crystal  symmetry  system  theory  remark  result
AlN(0001) surface with three F atoms per four surface Al atoms  -  surface Al atom (bonded to 3 N; 2.0 Å below the adsorbate-free surface's top heavy atom) beside reacted ZnEt2 (split into C2H5Zn (on F) and C2H5 (on Al)), coverage = 1.00/nm2  r2SCAN on r2SCAN+rVV10 geometries  the slab has an unscreened polarization field; other products may be lower  atoms-in-molecules (AIM) charge on Al in the ground state 2.38 e
clean Si-Co-Si trilayer-terminated CoSi₂(111)  -  Al atom (in AlCl2; bonded to 2 Cl, and to Co of the surface) of reacted AlMeCl2 (split into AlCl2 (on Co) and CH3 (on Si)), coverage = 0.91/nm2  r2SCAN on r2SCAN+rVV10 geometries  other products may be lower  atoms-in-molecules (AIM) charge on Al in the ground state 2.13 e; QTAIM charge of Al in the presence of the core hole, including the hole's charge 1.39 e; extra electrons in the adsorbate's Bader volumes with the core hole relative to the ground state (overestimate of charge transfer) 1.51
HfZrO4  Pc  Al on Hf's site next to Ta on Hf's site, polar orthorhombic phase, Hf and Zr in alternate (001) planes, charge 0, atom: Al with 6 O at 1.89 to 2.14 Å, part of the defect  DFT (r2SCAN)  -  QTAIM atomic charge of Al in the ground state 2.52 e
dimerized Ge(100) (2×1) fully covered by SH/H pairs, one per dimer, with the SH groups in line along one side of the row  -  Al atom (in C2H6Al; bonded to 2 C, and to 2 S of the surface) of the adsorbed product of the step S-H* + AlMe3 → S-AlMe2* + CH4, coverage = 0.78/nm2  r2SCAN on r2SCAN+rVV10 geometries  the product may have lower forms  atoms-in-molecules (AIM) charge on Al in the ground state 2.26 e; QTAIM charge of Al in the presence of the core hole, including the hole's charge 2.18 e; extra electrons in the adsorbate's Bader volumes with the core hole relative to the ground state (overestimate of charge transfer) 0.55
hydroxylated α-Al2O3(0001), with 15.3 bridging OH per nm²  -  Al atom (in CH2Al; bonded to C, and to 3 O of the surface) of the adsorbed product of the step O-AlMe2* → O-Al(CH2)* + CH4 (earlier: AlMe3 monomer binds at O-H and loses Me as CH4), coverage 0.73 per nm²  r2SCAN on r2SCAN+rVV10 geometries  the product may have lower forms  atoms-in-molecules (AIM) charge on Al in the ground state 2.26 e; QTAIM charge of Al in the presence of the core hole, including the hole's charge 2.37 e; extra electrons in the adsorbate's Bader volumes with the core hole relative to the ground state (overestimate of charge transfer) 0.35
A-lanthana  -  complex formed by Al substituting for La and interstitial H, charge +1, atom: Al with 4 O at 1.79 to 1.80 Å, part of the defect  DFT (r2SCAN)  -  QTAIM atomic charge of Al in the ground state 2.45 e